Simulation summary

Compound; System; Functional; Remark; BE(Pt 4f7/2) relative to the Fermi edge with single-line experimental calibration [eV]; Pt 4f7/2 CLS relative to the substrate component [eV]
adsorbate-free Pt(111); "surface Pt atom (bonded to 9 Pt, and to C of the adsorbate; 0.1 Å above the adsorbate-free surface's top heavy atom; one of 2 alike) beside the adsorbed product of the step CoCp(CO)2 → Co(C5H5)(CO)* + CO*, areal coverage of 0.94 per square nanometer"; RPBE ΔSCF on r2SCAN+rVV10 geometries; "its lab check passed, but had no case like this; not fully relaxed in its magnetic state; the product may have lower forms"; 71.49; 0.43